First-principles data

DFT-LDA predicts that Mg2Li (P-3m1) has a density of states N(E) averaged over approximately EF ± 0.2 eV of 0.427 states/eV per atom.
r2SCAN meta-GGA predicts that Co2NBr (P3m1) has a density of states N(E) averaged over approximately EF ± 0.2 eV of 0.508 states/eV per atom, a mean magnitude of the group velocity on the Fermi surface of 2.047 10⁵ m/s, a spin polarization ratio near the Fermi energy of 64.31 % and a largest on-site spin moment of 1.933 μ_B.
DFT-LDA gives R8 tin a density of states N(E) averaged over approximately EF ± 0.2 eV of 0.219 states/eV per atom.
GGA-PBEsol predicts that Nb2Ti2HfN5 (R-3m) (+2.4% uniaxial strain parallel to [11-20]) has a density of states N(E) averaged over approximately EF ± 0.2 eV of 0.374 states/eV per atom, an energy relative to the unstrained structure of 7.057 meV atom⁻¹ and a tension-positive uniaxial stress of 8.640 GPa.